| compound | symmetry | case | measured | functional | result |
|---|---|---|---|---|---|
| YAcNa2S4 | P2/m, #10 | - | - | DFT-r2SCAN | lowest optical phonon at the zone centre (negative if imaginary) 60.26 cm⁻¹ |
| stannite InMn2CuSe4 | - | - | - | DFT (LDA) | largest spin moment on one atom 4.547 μB |
| SnAu2MgSSe3 | Cm, #8 | - | - | r²SCAN+SOC | volume 25.9 Å³/atom |
| RuCs2O2Cl4 | I4/mmm, #139 | - | - | DFT-PBEsol | hole mass (harmonic mean over directions) 3.346 m_e |
| InN | F-43m, #216 | biaxially strained by +1.6% in the (001) plane, cell otherwise fixed | unstrained InN (zincblende, F-43m): band gap = 0.61 eV (direct) | DFT-HSE06 | computed band gap 0.38 eV |
| MoNb2Al9 | Fmmm | - | - | PET-MAD-S 1.6 (machine-learned potential) | volume 15.5 Å³/atom |
| Zn4Au5Ag | C2/m, #12 | - | - | DFT-r2SCAN | density of states within about 0.4 eV of the Fermi level 0.245 states/eV per atom; highest zone-centre vibration of the computed cell 177.4 cm⁻¹ |
| Nb2Ti2SeS | Imma, #74 | +2.25% [010]/[001] shear strain | - | HSE06+D3(BJ) | density of states within about 0.4 eV of the Fermi level 0.430 states/eV per atom; energy relative to the unstrained cell 1.476 meV/atom; shear stress 1.311 GPa |